Simulation summary

the gas-phase reaction GaCl2(OtBu) → GaCl2(OH) + Me2C=CH2 was studied in CCSD(T)//PBE0-D3(BJ) (remark: not checked against measurements), where its one-step activation enthalpy at 298 K equals 232.9 kJ/mol. Within HSE06 ΔSCF on r2SCAN+rVV10 geometries, an N atom (bonded to 2 N) of intact adsorbed benzotriazole on bare Si(100), with buckled dimers (p(2×2)) (coverage 0.85 per nm²) (remark: not checked against measurements; less sure, as electrons probably drifted into a level that the hole pulls down) is found to have a core-level N 1s binding-energy shift (relative to N bonded to 2 N in gaseous benzotriazole) of -0.68 eV. Within r2SCAN-D4//ωB97X-D3(BJ), the electron-attachment-induced fragmentation of vapor-phase C5F10O into (CF3)2CFC(O)CF2⁻ and neutral F (parent molecule: perfluoro(3-methyl-2-butanone)) (remark: not checked against measurements) is found to have an Eth (thermochemical, 0 K) of 2.11 eV. the gas-phase insertion SiBr4 + SiH2 → SiH2BrSiBr3 was studied in CCSD(T)//ωB97X-D3(BJ), where its enthalpy of reaction at 298 K equals -235.6 kJ/mol. the gas-phase ion-pair formation e⁻ + BBr3(NCMe) → BBr2(NCMe)⁺ + Br⁻ + e⁻ (NCMe: acetonitrile) was studied in B2GP-PLYP-D3(BJ)//ωB97X-D3(BJ) (remark: not checked against measurements), where its Eth (thermochemical, 0 K) equals 6.00 eV. Within DFT-PBEsol, rutile-structured TiO2 with 2 aluminum substituted for titanium and 1 missing oxygen atom per 16 formula units (lowest arrangement found, (110) film strained 50% of the way to the lattice of RuO2, space group Cm, the ideal rutile cell's axes a ≤ b, single domain at 0 K and fixed strain) (remark: the same calculation in r2SCAN+rVV10 missed its lab check; the rutile cell can't hold a distortion that may lower it; for one orientation of the dopants; the cell is polar, so this may be a frozen ferroelectric's response; undoped rutile TiO2 comes out much too soft) is found to have a relative permittivity normal to the film between −1 and +1 MV/cm of 87.1, an out-of-plane ΔP at 1 MV/cm (stiffer polarity) of 7.37 μC cm⁻² and an electrostatic energy density stored at 1 MV/cm in the dielectrically stiffer direction along the film normal of 3.63 J/cm³. rutile-structured TiO2 with 2 yttrium substituted for titanium and 1 missing oxygen atom per 8 formula units (clamped single-domain crystal at 0 K, lowest-energy atomic arrangement found, optimized at zero stress, space group Imm2, referred to ideal rutile axes a ≤ b) was studied in DFT-PBEsol (remark: the same calculation in r2SCAN+rVV10 missed its lab check; undoped rutile TiO2 comes out much too soft), where its orientationally averaged static dielectric constant equals 35.3, its static k-value in the a direction equals 30.3, its static relative permittivity along the b axis equals 30.3 and its total (ionic + electronic) dielectric constant in the c direction equals 45.4. Dicarbonyl(cyclopentadienyl)cobalt adsorbed on SiOCH, modeled as methylated amorphous SiO2 with 2.8 Si-CH3 and 1.4 OH per nm² (1.45 nm² periodic slab model) was studied in transition-state theory on rev-vdW-DF2//r2SCAN+rVV10 (remark: not checked against measurements; one patch of a glass that a learned potential made; the slab may have a lower form), where its activation energy for molecular desorption from the Arrhenius equation at 250 °C equals 0.51 eV, its log10 of the rate constant for non-dissociative desorption in s⁻¹ at 150 °C equals 11.4 and its log10 of the rate constant for non-dissociative desorption in s⁻¹ at 250 °C equals 12.6.